Computed values

Calculations on the gas-phase dissociative electron attachment e⁻ + AsHEt → AsH + C2H5⁻ with r2SCAN-D4//ωB97X-D3(BJ) (remark: not checked against measurements) yield a thermochemical reaction threshold ΔE(0 K) of 2.68 eV.

With ωB97M-V//ωB97X-D3(BJ), we obtain for the reaction AlH2I(g) + e⁻ → AlHI⁺(g) + H(g) + 2e⁻ (remark: not checked against measurements) a thermochemical reaction threshold ΔE(0 K) of 10.58 eV.